Computed values

The reaction SiHCl2* → SiHCl* + Cl* (decomposition of an adsorbed fragment; the group's Cl moves to a surface Si atom that is three or more bonds from its site, and its Si atom bonds to a surface Si atom that is two bonds from its site) at the two atoms of one dimer (Si-SiHCl2 and Si-H) on otherwise bare Si(001)-(2×1) (2.36 nm² simulation cell) was studied in RPBE//r2SCAN+rVV10 (remark: r2SCAN+rVV10 missed its lab check on barriers; a state with two lone dangling bonds may have a lower, spin-polarized form), where its E<sub>a</sub> (relative to the path's starting point) equals 0.74 eV, its reverse reaction barrier equals 1.17 eV and its E<sub>a</sub>,overall (largest energy increase from any state to a later one) equals 0.88 eV.